DFT results

formula & symmetry & case & method & remark & result \\
\hline
HfSc₂Ca₃As₆ & No. 12 & (010)-oriented surface, 17.7 Å thick & DFT (LDA) & - & density of states within about 0.2 eV of the Fermi level 0.246 states/eV per atom \\
TaPd2 & I4/mmm & - & HSEsol & - & density of states within about 0.2 eV of the Fermi level 0.320 states/eV per atom; mean Fermi velocity 5.948 10⁵ m/s \\
Ti₂HfC₃ & No. 139 & (110)-oriented surface, 13.3 Å thick & DFT (LDA) & - & density of states within about 0.2 eV of the Fermi level 0.151 states/eV per atom \\
BiIn₂Ti₅ & No. 139 & (100)-oriented surface, 4.2 Å thick & DFT-PBEsol & - & density of states within about 0.2 eV of the Fermi level 1.218 states/eV per atom \\
VTiO₄ & No. 51 & (100)-oriented surface, 7.6 Å thick & DFT (LDA) & - & density of states within about 0.2 eV of the Fermi level 0.320 states/eV per atom; spin polarisation near the Fermi level 73.42 %; largest spin moment on one atom 1.258 μB \\
Ti2Ta2Ru3Cu & R3m & (11-20) surface, 10.9 Å film & DFT-r2SCAN & - & density of states within about 0.2 eV of the Fermi level 0.549 states/eV per atom \\
NiPt₄Fe₅ & No. 47 & (110)-oriented surface, 6.5 Å thick & DFT-HSE06 & - & density of states within about 0.2 eV of the Fermi level 0.312 states/eV per atom; spin polarisation near the Fermi level -19.93 %; largest spin moment on one atom 3.638 μB \\
CoMgK₂H₆ & No. 164 & (112̄0)-oriented surface, 5.7 Å thick & DFT-PBEsol & - & density of states within about 0.2 eV of the Fermi level 0.453 states/eV per atom \\
MoTaSi & No. 46 & (010)-oriented surface, 9.0 Å thick & DFT-r2SCAN & - & density of states within about 0.2 eV of the Fermi level 0.896 states/eV per atom \\
Cu₃Ge & No. 139 & - & DFT-r2SCAN & - & density of states within about 0.2 eV of the Fermi level 0.245 states/eV per atom; mean Fermi velocity 8.948 10⁵ m/s \\
Ti5Co4Al & P4/mmm & - & DFT-PBEsol & - & density of states within about 0.2 eV of the Fermi level 1.055 states/eV per atom; largest spin moment on one atom 0.551 μB \\
Pt₂Rh₅ & No. 139 & (100)-oriented surface, 6.7 Å thick & BLYP & - & density of states within about 0.2 eV of the Fermi level 1.800 states/eV per atom \\
SmCoSb2 & P4/nmm & (101) surface, 7.8 Å film & DFT-PBEsol & - & density of states within about 0.2 eV of the Fermi level 2.663 states/eV per atom; spin polarisation near the Fermi level 85.95 %; largest spin moment on one atom 5.607 μB \\
In₂ScY₂ & No. 127 & (100)-oriented surface, 7.8 Å thick & BEEF-vdW & - & density of states within about 0.2 eV of the Fermi level 1.496 states/eV per atom \\
Zn₂Mg₂Sr & No. 139 & - & DFT-PBEsol & - & density of states within about 0.2 eV of the Fermi level 0.600 states/eV per atom \\
ordered Zr₀.₂₅Ti₀.₇₅N & No. 139 & (100)-oriented surface, 4.3 Å thick & DFT-PBEsol & doubtful & density of states within about 0.2 eV of the Fermi level 0.478 states/eV per atom \\